Calculated properties

## AbA-BcB-CaC-AbA stacked 4-layer MoS2, site order: bottom to top, uppercase = anion
rev-vdW-DF2 results
remark: not checked against measurements
separation of the closest atomic planes of layers 1 and 2 (numbered bottom to top): 3.018 angstrom
separation of the closest atomic planes of layers 2 and 3 (numbered bottom to top): 3.017 angstrom
separation of the closest atomic planes of layers 3 and 4 (numbered bottom to top): 3.019 angstrom

## 3-layer WSe2 slab with the stacking sequence AbA BcB CaC, site order: bottom to top, uppercase = anion
LDA results
remark: not checked against measurements
separation of the closest atomic planes of layers 1 and 2 (numbered bottom to top): 3.080 angstrom
separation of the closest atomic planes of layers 2 and 3 (numbered bottom to top): 3.081 angstrom

## 5-layer stack of BN in Ab Ca Bc Cb Ba stacking, site order: bottom to top, uppercase = anion
optB86b-vdW results
remark: not checked against measurements
separation of the closest atomic planes of layers 1 and 2 (numbered bottom to top): 3.258 angstrom
separation of the closest atomic planes of layers 2 and 3 (numbered bottom to top): 3.247 angstrom
separation of the closest atomic planes of layers 3 and 4 (numbered bottom to top): 3.259 angstrom
separation of the closest atomic planes of layers 4 and 5 (numbered bottom to top): 3.255 angstrom

## WS2 (4 layers, stacking order AbA BcB CaC AcA), site order: bottom to top, uppercase = anion
r2SCAN+rVV10 results
separation of the closest atomic planes of layers 1 and 2 (numbered bottom to top): 3.129 angstrom
separation of the closest atomic planes of layers 2 and 3 (numbered bottom to top): 3.121 angstrom
separation of the closest atomic planes of layers 3 and 4 (numbered bottom to top): 3.137 angstrom

## a stack of MoSe2, WSe2 and WSe2 (bottom to top) in AbA BcB AbA stacking, sites lettered from the bottom, anions in capitals, strained to a common lattice
optB86b-vdW results
remark: not checked against measurements
separation of the closest atomic planes of layers 1 and 2 (numbered bottom to top): 3.184 angstrom
separation of the closest atomic planes of layers 2 and 3 (numbered bottom to top): 3.198 angstrom

## MoSe2 (4 layers, stacking order AbA BcB CaC AcA), site order: bottom to top, uppercase = anion
LDA results
remark: not checked against measurements
separation of the closest atomic planes of layers 1 and 2 (numbered bottom to top): 3.041 angstrom
separation of the closest atomic planes of layers 2 and 3 (numbered bottom to top): 3.046 angstrom
separation of the closest atomic planes of layers 3 and 4 (numbered bottom to top): 3.046 angstrom